Simulation summary

optPBE-vdW predicts that the (10-10) surface of trigonal Ti₂NbRu₆Al₃ [P-3m1, trigonal] (11.1 Å film) (remark: doubtful: it includes the strain energy of another functional's geometry) has a γ_surf of 2.63 J/m^2.
WC predicts that the (11-20) surface of hexagonal Ti₂PtCuAl₂ [P-6m2, hexagonal] (6.5 Å film) (remark: doubtful: it includes the strain energy of another functional's geometry) has a γ_surf of 1.96 J/m^2.
HSE06 predicts that the (100) surface of tetragonal Fr₂PoCl₄Br₂ [I4/mmm, tetragonal] (7.7 Å film) has a γ_surf of 0.07 J/m^2.
r2SCAN+SOC predicts that the (111) surface of AuCu3-type UIr₃ (4.6 Å film) (remark: doubtful: it includes the strain energy of another functional's geometry) has a γ_surf of 2.22 J/m^2.
HSE06 predicts that the (10-10) surface of trigonal Ca₂MgAg₃ [P-3m1, trigonal] (8.7 Å film) (remark: doubtful: it includes the strain energy of another functional's geometry) has a γ_surf of 0.69 J/m^2.
HSE06 predicts that the (100) surface of WCo2Pt [I-4m2] (5.5 Å film) (remark: doubtful: it includes the strain energy of another functional's geometry) has a γ_surf of 2.54 J/m^2.
PET-OMat-S+D3(BJ) (machine-learned potential) predicts that the (110) surface of β-NaBH₄ [P4₂/nmc, tetragonal] (9.0 Å film) has a γ_surf of 0.23 J/m^2.
HISS predicts that the (100) surface of monoclinic Y₈RuCu₂ [C2/m, monoclinic] (8.1 Å film) (remark: doubtful: it includes the strain energy of another functional's geometry) has a γ_surf of 1.30 J/m^2.
TM gives the (110) surface of thortveitite-type Sc2Ge2O7 [C2/m] (5.1 Å film) (remark: doubtful: it includes the strain energy of another functional's geometry) a γ_surf of 1.14 J/m^2.
HSE06 gives the (11-20) surface of hexagonal ZrTiAs₂ [P6₃mc, hexagonal] (7.4 Å film) (remark: doubtful: it includes the strain energy of another functional's geometry) a γ_surf of 1.47 J/m^2.
r2SCAN+rVV10 gives the (010) surface of monoclinic TiCoNi₄Al₄ [Cm, monoclinic] (4.1 Å film) a γ_surf of 2.12 J/m^2.
r2SCAN predicts that the (100) surface of tetragonal SrRuAgP [P4/nmm, tetragonal] (6.0 Å film) has a γ_surf of 1.19 J/m^2.